DFT results

With ωB97M-V//ωB97X-D3(BJ), we obtain for the gas-phase fragmentation of PtBr2(CO)2⁺ to Br⁺ and neutral PtBr(CO)2 (remark: not checked against measurements) a dissociation energy at 0 K of 5.31 eV.
Calculations on Ru on Al's site in a stack of amorphous Al2O3 between Ru(0001) electrodes (interface 1, 2.0 Å from the electrode's outermost plane, site bonded to 3 O and 2 Ru, 10.5×10¹³ /cm²) with DFT-HSE06 (remark: one site in one model; includes a false magnetism of the electrode; only its sign was checked against measurements) yield a shift of the electron barrier (positive if the effective work function rises) of 0.43 eV.
With DFT-r2SCAN, we obtain for the 30° partial dislocation of Shockley type in cubic C (space group Fd-3m) (Burgers vector 1/6⟨112⟩, line along ⟨110⟩, glide plane (111), core structure: shuffle set, without the glide set's core column, dipole array with cores 12 Å apart) (remark: not checked against measurements) a core energy (core radius b) of 1.662 eV/Å, a line energy (core, elastic and stacking fault parts) of 2.776 eV/Å, a prelogarithmic elastic factor of 0.580 eV/Å and an excess volume per unit length of 2.4 Å³/Å.
Calculations on the reactant complex of the gas-phase protolysis Ru(EtCp)(dmpd) + HCl → Ru(dmpd)Cl + EtCpH (singlet; EtCpH: 1-ethylcyclopentadiene, dmpd: 2,4-dimethylpentadienyl) with ωB97X-D3(BJ) yield a H-C distance (bond that the reaction forms) of 2.61 Å and a H-C Mayer bond order (bond that the reaction forms) of 0.02.